DFT results

[BEEF-vdW] Al28In7As12S2Sb21 (P1, No. 1), intermediate defect pair (remark: doubtful: it includes the strain energy of another functional's geometry): interaction energy of the pair (negative for attraction) = 0.268 eV
[DFT (r2SCAN)] NiLaSrO4 (Cmcm, No. 63), yttrium on the lanthanum site (Y(La)), 1 out of 4 (remark: doubtful): substitution energy = -0.5 eV
[PBEsol+DMFT] ZnFeHf4 (P4/mmm, No. 123): largest lasting moment of a d shell in the paramagnet = 0.340 μB, largest instantaneous moment of a d shell = 1.690 μB, mass enhancement of the quasiparticles = 1.169
[TM] PtKRbTe2 (100) (Imm2, No. 44), film 10.0 angstroms in thickness (remark: doubtful): work function = 3.4 eV